DFT results

Calculations on the barium iridium palladium germanide BaIrPdGe2 in I-4m2 with r2SCAN yield a free-carrier plasma frequency of 3.58 eV, an rms Fermi velocity ⟨v_F²⟩^(1/2) of 4.69 ×10⁵ m/s, a ρλ of 18.9 ×10⁻¹⁶ Ω m², a minimum plasma frequency of 2.48 eV, a max. plasma freq. of 4.02 eV and a product of bulk resistivity and mean free path (ρ0λ) along the optimal axis of 15.4 ×10⁻¹⁶ Ω m².